Within scalar-relativistic CCSD(T), a pair of neutral Cu and Lu atoms in vacuum (lowest electronic state obtained, classical binary collision, repulsive part of the potential only, energy in the centre-of-mass frame) (remark: not checked against measurements; less sure, as one determinant describes the pair poorly) is found to have a momentum-transfer cross section (at 100 eV) of 4.08 Å² and a momentum-transfer cross section (at 300 eV) of 2.65 Å².
Within scalar-relativistic LDA, an isolated pair of neutral O and K atoms (lowest electronic state found, classical scattering by the repulsive part of the potential, by centre-of-mass energy) (remark: not checked against measurements) is found to have a momentum-transfer cross section (at 100 eV) of 2.04 Å², a momentum-transfer cross section (at 300 eV) of 1.21 Å², a momentum-transfer cross section (at 1000 eV) of 0.543 Å² and a momentum-transfer cross section (at 3000 eV) of 0.215 Å².
Within scalar-relativistic ωB97M-V, an isolated pair of neutral Rb and Tl atoms (lowest electronic state found, classical scattering by the repulsive part of the potential, by centre-of-mass energy) (remark: not checked against measurements) is found to have a momentum-transfer cross section (at 100 eV) of 5.59 Å², a momentum-transfer cross section (at 300 eV) of 3.51 Å², a momentum-transfer cross section (at 1000 eV) of 2.00 Å² and a momentum-transfer cross section (at 3000 eV) of 1.09 Å².
an isolated pair of neutral N and Mg atoms (lowest electronic state found, classical scattering by the repulsive part of the potential, by centre-of-mass energy) was studied in scalar-relativistic PBE0 (remark: not checked against measurements), where its momentum-transfer cross section (at 100 eV) equals 1.74 Å², its momentum-transfer cross section (at 300 eV) equals 0.877 Å², its momentum-transfer cross section (at 1000 eV) equals 0.372 Å² and its momentum-transfer cross section (at 3000 eV) equals 0.135 Å².
a pair of neutral Se and Ir atoms in vacuum (lowest electronic state obtained, classical binary collision, repulsive part of the potential only, energy in the centre-of-mass frame) was studied in scalar-relativistic MP2 (remark: not checked against measurements), where its momentum-transfer cross section (at 100 eV) equals 4.71 Å², its momentum-transfer cross section (at 300 eV) equals 3.14 Å², its momentum-transfer cross section (at 1000 eV) equals 1.78 Å² and its momentum-transfer cross section (at 3000 eV) equals 0.990 Å².
Within scalar-relativistic PBE0, a pair of neutral Te and Ta atoms in vacuum (lowest electronic state obtained, classical binary collision, repulsive part of the potential only, energy in the centre-of-mass frame) (remark: not checked against measurements) is found to have a momentum-transfer cross section (at 100 eV) of 5.74 Å², a momentum-transfer cross section (at 300 eV) of 3.68 Å², a momentum-transfer cross section (at 1000 eV) of 2.09 Å² and a momentum-transfer cross section (at 3000 eV) of 1.18 Å².
Within scalar-relativistic LDA, a pair of neutral Ne and Xe atoms in vacuum (lowest electronic state obtained, classical binary collision, repulsive part of the potential only, energy in the centre-of-mass frame) (remark: the same calculation in r2SCAN missed its lab check on noble gases' repulsion below 80 eV) is found to have a momentum-transfer cross section (at 100 eV) of 3.57 Å², a momentum-transfer cross section (at 300 eV) of 2.14 Å², a momentum-transfer cross section (at 1000 eV) of 1.06 Å² and a momentum-transfer cross section (at 3000 eV) of 0.492 Å².
Within scalar-relativistic LDA, a pair of neutral Ni and Ta atoms in vacuum (lowest electronic state obtained, classical binary collision, repulsive part of the potential only, energy in the centre-of-mass frame) (remark: not checked against measurements) is found to have a momentum-transfer cross section (at 100 eV) of 3.91 Å², a momentum-transfer cross section (at 300 eV) of 2.61 Å², a momentum-transfer cross section (at 1000 eV) of 1.55 Å² and a momentum-transfer cross section (at 3000 eV) of 0.872 Å².
Within scalar-relativistic Hartree-Fock, an isolated pair of neutral In and La atoms (lowest electronic state found, classical scattering by the repulsive part of the potential, by centre-of-mass energy) (remark: not checked against measurements) is found to have a momentum-transfer cross section (at 100 eV) of 6.03 Å², a momentum-transfer cross section (at 300 eV) of 3.73 Å², a momentum-transfer cross section (at 1000 eV) of 2.11 Å² and a momentum-transfer cross section (at 3000 eV) of 1.13 Å².
a pair of neutral Al and As atoms in vacuum (lowest electronic state obtained, classical binary collision, repulsive part of the potential only, energy in the centre-of-mass frame) was studied in scalar-relativistic LDA (remark: not checked against measurements), where its momentum-transfer cross section (at 100 eV) equals 3.12 Å², its momentum-transfer cross section (at 300 eV) equals 1.82 Å², its momentum-transfer cross section (at 1000 eV) equals 0.921 Å² and its momentum-transfer cross section (at 3000 eV) equals 0.424 Å².
a pair of neutral O and Os atoms in vacuum (lowest electronic state obtained, classical binary collision, repulsive part of the potential only, energy in the centre-of-mass frame) was studied in scalar-relativistic CCSD(T) (remark: not checked against measurements), where its momentum-transfer cross section (at 100 eV) equals 2.70 Å², its momentum-transfer cross section (at 300 eV) equals 1.73 Å², its momentum-transfer cross section (at 1000 eV) equals 0.931 Å² and its momentum-transfer cross section (at 3000 eV) equals 0.455 Å².
an isolated pair of neutral In and Os atoms (lowest electronic state found, classical scattering by the repulsive part of the potential, by centre-of-mass energy) was studied in scalar-relativistic CCSD(T) (remark: not checked against measurements; less sure, as one determinant describes the pair poorly), where its momentum-transfer cross section (at 100 eV) equals 5.56 Å² and its momentum-transfer cross section (at 300 eV) equals 3.61 Å².
Within scalar-relativistic CCSD(T), a pair of neutral Cl and V atoms in vacuum (lowest electronic state obtained, classical binary collision, repulsive part of the potential only, energy in the centre-of-mass frame) (remark: not checked against measurements; less sure, as one determinant describes the pair poorly) is found to have a momentum-transfer cross section (at 100 eV) of 3.20 Å², a momentum-transfer cross section (at 300 eV) of 1.89 Å², a momentum-transfer cross section (at 1000 eV) of 0.919 Å² and a momentum-transfer cross section (at 3000 eV) of 0.414 Å².
a pair of neutral Ar and Kr atoms in vacuum (lowest electronic state obtained, classical binary collision, repulsive part of the potential only, energy in the centre-of-mass frame) was studied in scalar-relativistic MP2 (remark: the same calculation in r2SCAN missed its lab check on noble gases' repulsion below 80 eV), where its momentum-transfer cross section (at 100 eV) equals 4.45 Å², its momentum-transfer cross section (at 300 eV) equals 2.50 Å² and its momentum-transfer cross section (at 1000 eV) equals 1.17 Å².
Within scalar-relativistic PBE0, an isolated pair of neutral Co and Ag atoms (lowest electronic state found, classical scattering by the repulsive part of the potential, by centre-of-mass energy) (remark: not checked against measurements) is found to have a momentum-transfer cross section (at 100 eV) of 4.13 Å², a momentum-transfer cross section (at 300 eV) of 2.55 Å², a momentum-transfer cross section (at 1000 eV) of 1.40 Å² and a momentum-transfer cross section (at 3000 eV) of 0.765 Å².
a pair of neutral Co and Ni atoms in vacuum (lowest electronic state obtained, classical binary collision, repulsive part of the potential only, energy in the centre-of-mass frame) was studied in scalar-relativistic CCSD(T) (remark: not checked against measurements; less sure, as one determinant describes the pair poorly), where its momentum-transfer cross section (at 100 eV) equals 3.16 Å², its momentum-transfer cross section (at 300 eV) equals 1.97 Å², its momentum-transfer cross section (at 1000 eV) equals 1.06 Å² and its momentum-transfer cross section (at 3000 eV) equals 0.565 Å².